Computed values

formula & symmetry & functional & result \\
\hline
C7H7Cl2NO2S & P-1, #2 & r2SCAN+rVV10 & density of states effective mass for electrons 2.4 mₑ; conduction-band effective DOS at 300 K 9.5e+19 per cm³; energy difference between the first and second conduction bands 0.09 eV; effective hole mass 8.9 mₑ; valence band DOS mass 9.3 mₑ; hole effective density of states (Nv) at 300 K 7.1e+20 per cm³ \\
Ca3SnBr8 & R-3m & r2SCAN+rVV10 & density of states effective mass for electrons 0.68 mₑ; conduction-band effective DOS at 300 K 1.4e+19 per cm³; energy difference between the first and second conduction bands 1.31 eV; effective hole mass 3.0 mₑ; valence band DOS mass 8.6 mₑ; hole effective density of states (Nv) at 300 K 6.3e+20 per cm³ \\
ClLuO3Ti & C2/m, #12 & r²SCAN & density of states effective mass for electrons 8.6 mₑ; conduction-band effective DOS at 300 K 6.3e+20 per cm³; energy difference between the first and second conduction bands 0.29 eV; effective hole mass 2.3 mₑ; valence band DOS mass 4.6 mₑ; hole effective density of states (Nv) at 300 K 2.5e+20 per cm³ \\
strontium molybdenum trioxide (SrMoO3) & C2/m, #12 & r2SCAN+U & density of states effective mass for electrons 6.3 mₑ; conduction-band effective DOS at 300 K 4e+20 per cm³; energy offset of the next same-spin conduction band 0.00 eV; effective hole mass 2.3 mₑ; valence band DOS mass 3.6 mₑ; hole effective density of states (Nv) at 300 K 1.7e+20 per cm³ \\